First-principles data

DFT-PBE run on Ag(1 1 1) slab in Fm-3m, 12.0 Å film finished: surface energy = 0.7 J/m2; vs experiment: Ag (Fm-3m): mean surface energy 1.14 J/m² (crystal-vapor)